corundum (Al2O3), complex of a calcium-on-aluminum substitution and a vacancy on the oxygen sublattice (CaAl–VO), charge +2, spin 1/2, about C1 symmetry, nucleus: Al with 6 O at 1.84 to 2.02 Å, 2.02 Å from the atom with the most spin by DD-PBE0 on HSE06 geometries => ²⁷Al quadrupolar coupling constant 3.31 MHz, net spin within the atom's Voronoi cell -0.006 electrons
wurtzite AlN [P6_3mc, No. 186], complex of a silicon-on-aluminum substitution and the nitrogen self-interstitial (Si_Al–N_i), charge +1, spin 1/2, about Cs symmetry, nucleus: Al with 4 N at 1.86 to 1.88 Å, 2.9 Å from the atom with the most spin by DD-PBE0 on HSE06 geometries => ²⁷Al quadrupolar coupling constant 7.03 MHz, net spin within the atom's Voronoi cell 0.000 electrons